compound & symmetry & system & functional & remark & result \\
\hline
orthorhombic Si$_{2}$N$_{2}$O & Cmc2$_{1}$, #36 & H$_{\mathrm{i}}$-V$_{\mathrm{N}}$ complex, charge -1, spin 1/2, about C1 symmetry, nucleus: N with 3 Si at 1.71 to 1.78 Å, 3.21 Å from the atom with the most spin & PBEsol on HSE06 geometries & this charge is never the stable one & isotropic ¹⁴N hfcc 30.1 MHz; b(¹⁴N) in A∥ = a + 2b 2.13 MHz; C$_{Q}$(¹⁴N) -2.05 MHz; ∫(ρ↑ − ρ↓) dV over the atom's Voronoi cell 0.056 electrons \\
beta-Si$_{3}$N$_{4}$ & - & C$_{\mathrm{N}}$-B$_{\mathrm{Si}}$ complex, charge -1, spin 1/2, on the N site with 3 Si at a mean 1.73 Å, about Cs symmetry, nucleus: N with 3 Si at 1.73 to 1.75 Å, 2.95 Å from the atom with the most spin, mean of 2 alike & r2SCAN on HSE06 geometries & in a test radical the isotropic part was over 25% off the all-electron value & isotropic ¹⁴N hfcc 3.21 MHz; b(¹⁴N) in A∥ = a + 2b 0.78 MHz \\
AlN & - & H$_{\mathrm{i}}$-V$_{\mathrm{N}}$ complex, charge +1, spin 1/2, about C1 symmetry, nucleus: N with 4 Al at 1.85 to 1.90 Å, 1.85 Å from the atom with the most spin, mean of 2 alike & r2SCAN on HSE06 geometries & this charge is never the stable one; in a test radical the isotropic part was over 25% off the all-electron value & isotropic ¹⁴N hfcc 15.6 MHz; b(¹⁴N) in A∥ = a + 2b 2.01 MHz \\
GaN & - & V$_{\mathrm{Ga}}$-O$_{\mathrm{N}}$ complex, charge -1, spin 1/2, about C1 symmetry, nucleus: N with 3 Ga at 1.92 to 1.93 Å, with the most spin & HSE & - & isotropic ¹⁴N hfcc 37.2 MHz; b(¹⁴N) in A∥ = a + 2b 38.5 MHz; C$_{Q}$(¹⁴N) 4.16 MHz; EFG asymmetry parameter η 0.04; ∫(ρ↑ − ρ↓) dV over the atom's Voronoi cell 0.849 electrons; s-projected spin magnetization within the atom's PAW sphere 0.024 electrons \\
h-BN & - & O$_{\mathrm{N}}$, at the measured lattice, charge 0, spin 1/2, about Cs symmetry, nucleus: N with 3 B at 1.44 Å, 3.16 Å from the atom with the most spin & HSE & - & isotropic ¹⁴N hfcc 10.7 MHz; b(¹⁴N) in A∥ = a + 2b 1.55 MHz; C$_{Q}$(¹⁴N) -0.21 MHz; EFG asymmetry parameter η 0.08; ∫(ρ↑ − ρ↓) dV over the atom's Voronoi cell 0.043 electrons; s-projected spin magnetization within the atom's PAW sphere 0.004 electrons \\